Simulation summary

## a-InGaZnO$_{4}$ (low density, 5.24 g/cc), O atom (bonded to 4 In; 3.95 Å from the defect) at an O vacancy (charge 0; the missing O was bonded to 2 In and 2 Zn; nearest metals In at 1.7 Å, Zn at 1.9 Å, In at 2.1 Å, Zn at 2.1 Å and Ga at 3.4 Å)
r²SCAN results
remark: not checked against measurements; a learned potential made the glass; with the core hole its sign may differ
O 1s BE shift (initial state only) vs. mean O BE of the defect-free film: -0.36 eV
initial-state O 1s core-level binding energy shift relative to the same atom in the defect-free structure: -0.06 eV